{"compound": "an extra Sb atom in amorphous Ta40W35Si25", "system": "relaxed from the largest voids, mean over sites", "method": "RPBE on r2SCAN geometries", "remark": "the same calculation in r2SCAN missed its lab check; a learned potential made the glass; an estimate, as the glass settled further at some sites; single hops understate the barrier to diffusion", "solution energy at the easiest hop's saddle (against bulk Sb) [eV]": 3.60}
{"compound": "Ta atom dissolved interstitially in amorphous Ta₄₀W₃₅Si₂₅", "system": "inserted into the largest voids, then relaxed, average over sites", "method": "RPBE on r2SCAN geometries", "remark": "the same calculation in r2SCAN missed its lab check; a learned potential made the glass; other atoms move most in some hops; some hops don't start from their lowest state; the glass settled further at some sites; an estimate, as the glass settled further at some sites; single hops understate the barrier to diffusion", "solution energy at the easiest hop's saddle (against bulk Ta) [eV]": 2.65}
{"compound": "P atom dissolved interstitially in amorphous Ti₃₇Al₂₇C₃₆", "system": "inserted into the largest voids, then relaxed, average over sites", "method": "PBEsol on r2SCAN geometries", "remark": "the same calculation in r2SCAN missed its lab check; a learned potential made the glass; an estimate, as the glass settled further at some sites; single hops understate the barrier to diffusion", "solution energy at the easiest hop's saddle (against bulk P) [eV]": 0.45}
{"compound": "Mg atom dissolved interstitially in amorphous Ru₇₂B₂₈", "system": "inserted into the largest voids, then relaxed, average over sites", "method": "RPBE on r2SCAN geometries", "remark": "not checked against measurements; a learned potential made the glass; other atoms move most in some hops", "solution energy at the easiest hop's saddle (against bulk Mg) [eV]": 2.68}
{"compound": "Na atom dissolved interstitially in amorphous TiB₂", "system": "inserted into the largest voids, then relaxed, average over sites", "method": "PBEsol on r2SCAN geometries", "remark": "the same calculation in r2SCAN missed its lab check; a learned potential made the glass; an estimate, as the glass settled further at some sites; the glass settled further at some sites; single hops understate the barrier to diffusion", "solution energy at the easiest hop's saddle (against bulk Na) [eV]": 5.28}
{"compound": "an extra Bi atom in amorphous Ta36Si14N50", "system": "relaxed from the largest voids, mean over sites", "method": "PBEsol on r2SCAN geometries", "remark": "the same calculation in r2SCAN missed its lab check; a learned potential made the glass; some hops end in hardly any well; the glass settled further at some sites; an estimate, as the glass settled further at some sites; other atoms move most in some hops; single hops understate the barrier to diffusion", "solution energy at the easiest hop's saddle (against bulk Bi) [eV]": 3.93}
{"compound": "Ag atom dissolved interstitially in amorphous W₃₉Si₂₃N₃₈", "system": "inserted into the largest voids, then relaxed, average over sites", "method": "r2SCAN meta-GGA", "remark": "this method missed its lab check; a learned potential made the glass; an estimate, as the glass settled further at some sites; some hops end in hardly any well; single hops understate the barrier to diffusion", "solution energy at the easiest hop's saddle (against bulk Ag) [eV]": 2.89}
{"compound": "Zn atom dissolved interstitially in amorphous Ta₃₆Si₁₄N₅₀", "system": "inserted into the largest voids, then relaxed, average over sites", "method": "r2SCAN meta-GGA", "remark": "this method missed its lab check; a learned potential made the glass; other atoms move most in some hops; the glass settled further at some sites; a lower path may be missing; an estimate, as the glass settled further at some sites; single hops understate the barrier to diffusion", "solution energy at the easiest hop's saddle (against bulk Zn) [eV]": 2.30}
{"compound": "Ta atom dissolved interstitially in amorphous Ru₇₀Ta₃₀", "system": "inserted into the largest voids, then relaxed, average over sites", "method": "r2SCAN meta-GGA", "remark": "not checked against measurements; a learned potential made the glass; other atoms move most in some hops", "solution energy at the easiest hop's saddle (against bulk Ta) [eV]": 1.55}